DFT results

crystal & space group & case & method & surface-state fraction G$_{SS}$/G of the ballistic conductance (states over 75% localised within 5 Å of the surface) [%] \\
\hline
niobium arsenide (NbAs) & I4$_{1}$md & freestanding 2.95-nm-thick (001)-oriented thin film, 20 atomic planes, asymmetric terminations, upper face ending in Nb and carrying ordered N adatoms at a coverage of 8.3 nm⁻², 300 K, in-plane transport along the less conducting <100> axis, site-projected within atomic spheres & r2SCAN & 40 \\